First-principles data

wurtzite GaN (P63mc), Ca on Ga's site next to Si on Ga's site, net spin 1 μB at charge +1 and 0 μB at charge 0 / HISS (remark: such barriers missed their lab check, and real ones can be far lower) / E_b,p (classical, CC diagram, q = 0 before capture) 0.01 eV / non-radiative hole-capture barrier by Marcus theory, starting from charge state 0 0.01 eV
beta-gallium oxide (C2/m), Ti_{Ga}-Hᵢ pair, 6-fold O-coordinated Ga site, mean distance 2.00 Å, total magnetic moment 0 μB for q = +2 and 1 μB for q = +1, metastable configuration for q = +1 / DD-r²SCAN (remark: the pair isn't bound at some charges; the host also self-traps holes; such barriers missed their lab check, and real ones can be far lower) / E_b,p (classical, CC diagram, q = +1 before capture) 1.64 eV / non-radiative hole-capture barrier by Marcus theory, starting from charge state +1 1.38 eV
wurtzite ZnO (P63mc), Ag on Zn's site next to a vacancy of Zn, net spin 1 μB at charge 0 and 0 μB at charge -1 / HSE06 hybrid DFT (remark: a lower electronic state was found; the carrier changes its orbital on the way; from an extrapolated curve; such barriers missed their lab check, and real ones can be far lower) / E_b,p (classical, CC diagram, q = -1 before capture) 0.00 eV
sapphire (alumina), point defect C_{Al}, total magnetic moment 0 μB for q = +1 and 1 μB for q = 0 / DD-r²SCAN (remark: such barriers missed their lab check, and real ones can be far lower) / classical barrier for electron capture at charge state +1 (configuration-coordinate diagram) 1.78 eV / Marcus-theory energy barrier to electron capture, initial charge +1 0.60 eV / E_b,p (classical, CC diagram, q = 0 before capture) 1.74 eV / non-radiative hole-capture barrier by Marcus theory, starting from charge state 0 1.42 eV
monoclinic zirconia (P2₁/c), point defect Cᵢ, overall spin moment 1 μB when the defect charge is -1, 0 μB when it is -2, metastable arrangement when it is -1 / DD-r²SCAN (remark: one charge is never the lowest (negative U); the host also self-traps holes; from an extrapolated curve; such barriers missed their lab check, and real ones can be far lower) / E_b,p (classical, CC diagram, q = -2 before capture) 1.80 eV
4H-silicon carbide (P6₃mc), C_{Si}-Cl_{C} pair, C on h and Si on k, m = 1 μB at charge +2, m = 0 μB at charge +1, q = +2 in a metastable configuration / r2SCAN meta-GGA (remark: such barriers missed their lab check, and real ones can be far lower) / E_b,p (classical, CC diagram, q = +1 before capture) 0.24 eV / non-radiative hole-capture barrier by Marcus theory, starting from charge state +1 0.59 eV
beta-silicon nitride (P6₃/m), C_{Si}-Ge_{Si} pair, total magnetic moment 1 μB for q = -1 and 0 μB for q = -2 / HISS (remark: such barriers missed their lab check, and real ones can be far lower) / classical barrier for electron capture at charge state -1 (configuration-coordinate diagram) 0.03 eV / Marcus-theory energy barrier to electron capture, initial charge -1 0.00 eV / non-radiative hole-capture barrier by Marcus theory, starting from charge state -2 1.20 eV
hexagonal lanthanum oxide, point defect Co_{La}, total magnetic moment 4 μB for q = 0 and 3 μB for q = -1 / DD-r²SCAN (remark: the host also self-traps holes; from an extrapolated curve; such barriers missed their lab check, and real ones can be far lower) / E_b,p (classical, CC diagram, q = -1 before capture) 0.28 eV
wurtzite aluminum nitride, Si_{Al}-v_{N} pair, total magnetic moment 1 μB for q = +1 and 0 μB for q = 0 / DD-r²SCAN (remark: such barriers missed their lab check, and real ones can be far lower) / classical barrier for electron capture at charge state +1 (configuration-coordinate diagram) 0.84 eV / Marcus-theory energy barrier to electron capture, initial charge +1 0.66 eV
HZO (Pc), point defect Ag_{Hf}, overall spin moment 2 μB when the defect charge is +1, 1 μB when it is 0, metastable arrangement when it is 0 / r2SCAN meta-GGA (remark: the same atoms are lower as another defect; the spin is unsure; one charge would lose its carrier to a band; the host also self-traps holes; from an extrapolated curve; such barriers missed their lab check, and real ones can be far lower) / E_b,p (classical, CC diagram, q = 0 before capture) 0.20 eV / non-radiative hole-capture barrier by Marcus theory, starting from charge state 0 0.21 eV
monoclinic hafnium oxide (P2₁/c), C_{O}-Sn_{Hf} pair, 3-fold Hf-coordinated O site, mean distance 2.08 Å, total magnetic moment 2 μB for q = 0 and 1 μB for q = -1, metastable configuration for q = -1 / HISS (remark: one charge is never the lowest (negative U); the spin is unsure; such barriers missed their lab check, and real ones can be far lower) / classical barrier for electron capture at charge state 0 (configuration-coordinate diagram) 0.55 eV / Marcus-theory energy barrier to electron capture, initial charge 0 0.57 eV
rutile titanium dioxide (P4₂/mnm), point defect Ni_{Ti}, total magnetic moment 0 μB for q = 0 and 1 μB for q = -1 / HSE06 hybrid DFT (remark: the same atoms are lower as another defect; the spin is unsure; a lower electronic state was found; depends on the cell's size; the host also self-traps holes; such barriers missed their lab check, and real ones can be far lower) / E_b,p (classical, CC diagram, q = -1 before capture) 0.09 eV / non-radiative hole-capture barrier by Marcus theory, starting from charge state -1 0.09 eV
diamond cubic silicon (Fd3̄m), C_{Si}-Pt_{Si} pair, total magnetic moment 0 μB for q = 0 and 1 μB for q = -1 / r2SCAN meta-GGA (remark: such barriers missed their lab check, and real ones can be far lower) / classical barrier for electron capture at charge state 0 (configuration-coordinate diagram) 0.00 eV / Marcus-theory energy barrier to electron capture, initial charge 0 0.00 eV / non-radiative hole-capture barrier by Marcus theory, starting from charge state -1 1.40 eV
IGZO (P2/m), Oᵢ-Oᵢ pair, ordered-cation model, N↑ − N↓ equivalent to 0 μB at q = +2 and 1 μB at q = +1, q = +2 not in its lowest-energy configuration but a metastable one / HSE06 hybrid DFT (remark: a lower electronic state was found; one charge is never the lowest (negative U); the pair isn't bound at some charges; one vibration describes it poorly; such barriers missed their lab check, and real ones can be far lower) / classical barrier for electron capture at charge state +2 (configuration-coordinate diagram) 0.12 eV / E_b,p (classical, CC diagram, q = +1 before capture) 0.54 eV
alpha-quartz silica (P3₂21), F_{O}-Hᵢ pair, total magnetic moment 1 μB for q = -1 and 0 μB for q = -2 / DD-r²SCAN (remark: it has rearranged away from the named sites; one charge is never the lowest (negative U); the pair isn't bound at some charges; one vibration describes it poorly; such barriers missed their lab check, and real ones can be far lower) / classical barrier for electron capture at charge state -1 (configuration-coordinate diagram) 0.00 eV / Marcus-theory energy barrier to electron capture, initial charge -1 0.01 eV
tetragonal SrTiO3 (I4/mcm), Hg on Ti's site, net spin 0 μB at charge 0 and 1 μB at charge -1, in a metastable form at charge 0 / r2SCAN meta-GGA (remark: one charge is never the lowest (negative U); depends on the cell's size; may include a distortion of the host itself; such barriers missed their lab check, and real ones can be far lower) / classical barrier for electron capture at charge state 0 (configuration-coordinate diagram) 0.12 eV / Marcus-theory energy barrier to electron capture, initial charge 0 0.21 eV / E_b,p (classical, CC diagram, q = -1 before capture) 0.02 eV / non-radiative hole-capture barrier by Marcus theory, starting from charge state -1 0.03 eV
Si2N2O (Cmc21), Cu on Si's site, net spin 3 μB at charge 0 and 2 μB at charge -1 / HSE06 hybrid DFT (remark: the carrier moves to other atoms on the way, and a lower barrier may exist; such barriers missed their lab check, and real ones can be far lower) / E_b,p (classical, CC diagram, q = -1 before capture) 0.17 eV / non-radiative hole-capture barrier by Marcus theory, starting from charge state -1 0.07 eV